Crystal & Symmetry & Functional & Result \\
\hline
Cs2CuAs & Cmcm, #63 & r²SCAN+rVV10 & principal EFG component Vzz at the Cs site -6.47 ×10²¹ V/m²; EFG asymmetry parameter η at the Cs site 0.13; modulus of the cesium nuclear quadrupole coupling e²Qq/h 0.536 MHz; highest zero-field quadrupole resonance frequency of the Cs nuclei 0.115 MHz; principal EFG component Vzz at the Cu site -9.57 ×10²¹ V/m²; EFG asymmetry parameter η at the Cu site 0.16 \\
Zr2Ni6Zn & P-3m1 & r²SCAN & principal EFG component Vzz at the Zr site 0.95 ×10²¹ V/m²; EFG asymmetry parameter η at the Zr site 0.00; modulus of the zirconium nuclear quadrupole coupling e²Qq/h 4.04 MHz; highest zero-field quadrupole resonance frequency of the Zr nuclei 1.21 MHz; principal EFG component Vzz at the Ni site 3.16 ×10²¹ V/m²; EFG asymmetry parameter η at the Ni site 0.59 \\
La2Au3Sb & Fmmm, #69 & r²SCAN & principal EFG component Vzz at the Sb site -14.9 ×10²¹ V/m²; EFG asymmetry parameter η at the Sb site 0.01; modulus of the antimony nuclear quadrupole coupling e²Qq/h 196 MHz; highest zero-field quadrupole resonance frequency of the Sb nuclei 58.7 MHz \\
Sc(NO3)2(OH)·3H2O & P-1, #2 & r²SCAN+rVV10 & principal EFG component Vzz at the Sc site -0.99 ×10²¹ V/m²; EFG asymmetry parameter η at the Sc site 0.42; modulus of the scandium nuclear quadrupole coupling e²Qq/h 5.27 MHz; highest zero-field quadrupole resonance frequency of the Sc nuclei 1.11 MHz \\
Cu3InTiTe4 & P21/m, #11 & r²SCAN+rVV10 & principal EFG component Vzz at the In site -3.81 ×10²¹ V/m²; EFG asymmetry parameter η at the In site 0.76; modulus of the indium nuclear quadrupole coupling e²Qq/h 71.2 MHz; highest zero-field quadrupole resonance frequency of the In nuclei 11.3 MHz; principal EFG component Vzz at the Ti site -0.53 ×10²¹ V/m²; EFG asymmetry parameter η at the Ti site 0.52 \\
LiNiPO4 & Pnma & r²SCAN+U & principal EFG component Vzz at the Li site -0.073 ×10²¹ V/m²; EFG asymmetry parameter η at the Li site 0.59; modulus of the lithium nuclear quadrupole coupling e²Qq/h 0.071 MHz; highest zero-field quadrupole resonance frequency of the Li nuclei 0.037 MHz; principal EFG component Vzz at the Ni site -1.06 ×10²¹ V/m²; EFG asymmetry parameter η at the Ni site 0.17 \\
Sc5PdIn4 & P4/mmm, #123 & r²SCAN & principal EFG component Vzz at the Pd site 4.10 ×10²¹ V/m²; EFG asymmetry parameter η at the Pd site 0.00; modulus of the palladium nuclear quadrupole coupling e²Qq/h 65.5 MHz; highest zero-field quadrupole resonance frequency of the Pd nuclei 19.6 MHz \\
Y2TiMoO8 & I-4, #82 & r²SCAN & principal EFG component Vzz at the Ti site 3.84 ×10²¹ V/m²; EFG asymmetry parameter η at the Ti site 0.00; modulus of the titanium nuclear quadrupole coupling e²Qq/h 23.0 MHz; highest zero-field quadrupole resonance frequency of the Ti nuclei 4.92 MHz; principal EFG component Vzz at the Mo site 10.3 ×10²¹ V/m²; EFG asymmetry parameter η at the Mo site 0.00 \\
Eu3In2P4 & Pnnm, #58 & r²SCAN+rVV10 & principal EFG component Vzz at the In site -3.05 ×10²¹ V/m²; EFG asymmetry parameter η at the In site 0.65; modulus of the indium nuclear quadrupole coupling e²Qq/h 57.0 MHz; highest zero-field quadrupole resonance frequency of the In nuclei 9.16 MHz \\
Na2TiCl6 & R-3 & r²SCAN+rVV10 & principal EFG component Vzz at the Na site 0.29 ×10²¹ V/m²; EFG asymmetry parameter η at the Na site 0.00; modulus of the sodium nuclear quadrupole coupling e²Qq/h 0.734 MHz; highest zero-field quadrupole resonance frequency of the Na nuclei 0.367 MHz; principal EFG component Vzz at the Ti site 0.079 ×10²¹ V/m²; EFG asymmetry parameter η at the Ti site 0.00 \\
Ta3Nb6Rh & P21/m, #11 & r²SCAN & principal EFG component Vzz at the Rh site -3.93 ×10²¹ V/m²; EFG asymmetry parameter η at the Rh site 0.79 \\
La2RuIr3As4 & P-4m2, #115 & r²SCAN & principal EFG component Vzz at the La site -0.51 ×10²¹ V/m²; EFG asymmetry parameter η at the La site 0.71; modulus of the lanthanum nuclear quadrupole coupling e²Qq/h 2.52 MHz; highest zero-field quadrupole resonance frequency of the La nuclei 0.512 MHz; principal EFG component Vzz at the Ru site -5.63 ×10²¹ V/m²; EFG asymmetry parameter η at the Ru site 0.00 \\